Compound; Symmetry; Method; Polycrystalline transverse sound velocity [km/s]; Debye characteristic temperature from elastic data [K]
Mg2Ca2Sr2Sb3As; Cm, no. 8; PBEsol; 2.331; 248.8
Ba3SrCa2F6; C2/m; PBEsol; 2.162; 242.6
B12AsP; R3m, no. 160; PBEsol; 7.587; 1196
Pt4Pd4ZnAg; C2/m; PET-MAD-S 1.6 (machine-learned potential); 1.684; 229.0
Cu2ZnIn2Se3S2; Cm; PBEsol; 2.168; 257.2
TlRbGeCl5Br; Imm2, no. 44; PET-OMAD-S (machine-learned potential); 1.298; 144.1
Hg2MgTe3; Imm2, no. 44; PBEsol+D3(BJ); 1.273; 133.2
ZnZrHfN; C2/m, no. 12; PET-OMat-S (machine-learned potential); 2.887; 379.1
KIBr; C2/m, no. 12; PET-OMAD-S (machine-learned potential); 0.882; 84.18
Pd2Nb; Immm, no. 71; r2SCAN; 2.725; 364.1
Zr4CO3; Pm-3m; PBEsol; 3.758; 547.3
Cd4STe3; Pmm2; PBEsol; 1.609; 170.5